DFT results

Crystal & Space group & Theory & Remark & E$_f$ [eV per atom] \\
\hline
V$_6$CuP & P3 & vdW-DF2 & doubtful: it includes the strain energy of another functional's geometry & -0.11 \\